Calculated properties

Crystal, Symmetry, Theory, Remark, Result
InPt8Y3, "R3m, no. 160", DFT (r2SCAN), -, field gradient Vzz (In) -2.09 ×10²¹ V/m²; field gradient's asymmetry (In) 0.00; quadrupole coupling size (In) 39.0 MHz; highest NQR line (In) 6.50 MHz
TaZnO3F, "P-1, no. 2", DFT (r2SCAN), -, elastic constant (C24) 23.3 GPa; elastic constant (C25) 9.6 GPa; elastic constant (C26) -22.8 GPa; elastic constant (C34) 29.5 GPa; elastic constant (C35) 36.3 GPa; elastic constant (C36) -31.3 GPa
PdIrCa2N, "P4/mmm, no. 123", DFT (r2SCAN), "metallic, and in good metals electrons carry most of the heat", bulk over shear modulus 2.30; longitudinal sound speed 4.58 km/s; transverse sound speed 2.41 km/s; mean sound speed 2.69 km/s; Debye temperature 302 K; minimum lattice thermal conductivity 0.74 W/(m K)
Fe2Bi5O12, "C2/m, no. 12", hybrid DFT (HSE06), -, theoretical band gap 0.62 eV
Pd4Zr2HfP4, "Pm, no. 6", DFT (r2SCAN), -, mean Bader basin volume (Hf) 13.1 Å³; mean Bader basin volume (Zr) 13.3 Å³; mean Bader basin volume (Pd) 17.4 Å³; mean Bader basin volume (P) 18.9 Å³
ZrHfB3, "Cmcm, no. 63", DFT (r2SCAN), -, interband ε2 (3 eV) 14; interband ε2 (5 eV) 9.2
Li2Ga3SbO8, R-3m, r2SCAN shifted to the HSE06 gap, -, refractive index at long wavelengths 1.81; electronic permittivity 3.29; refractive index at 589 nm 1.84; birefringence at long wavelengths 0.028; birefringence at 589 nm 0.030; Abbe number 49
RaNa2P2, "I4/mmm, no. 139", r2SCAN+rVV10, -, theoretical least direct gap 0.78 eV; theoretical band gap with spin-orbit coupling 0.55 eV
Ag2Pd7Ba3, "R-3m, no. 166", DFT (r2SCAN), -, mean Bader charge (Ba) 1.23 e; mean Bader charge (Pd) -0.50 e; mean Bader charge (Ag) -0.10 e
CaBiF5, C2/c, r2SCAN shifted to the HSE06 gap + SOC, -, refractive index at long wavelengths 1.57; electronic permittivity 2.45; refractive index at 589 nm 1.59; birefringence at long wavelengths 0.030; birefringence at 589 nm 0.028; Abbe number 31
AcTeCl, "Pnma, no. 62", r2SCAN+rVV10, -, quadrupole coupling size (Cl) 5.51 MHz; highest NQR line (Cl) 2.78 MHz
ZnAuBa2N, "P21/m, no. 11", r2SCAN+rVV10, -, resistivity times mean free path along worst axis 41.5 ×10⁻¹⁶ Ω m²
Ca2Rb3H7, "I4/mmm, no. 139", DFT (r2SCAN), -, volume 20.1 Å³ per atom
Nb2MnRh3, Cmmm, DFT (r2SCAN), -, formation energy -0.45 eV per atom
BiMgSrF, "P4/nmm, no. 129", r2SCAN+rVV10, -, bulk modulus 45 GPa
In2Ni4LaCa2, "C2/m, no. 12", DFT (r2SCAN), -, interband ε2 (0.5 eV) 79; interband ε2 (0.75 eV) 39; interband ε2 (1 eV) 23; interband ε2 (1.25 eV) 18; interband ε2 (1.5 eV) 17; interband ε2 (2 eV) 16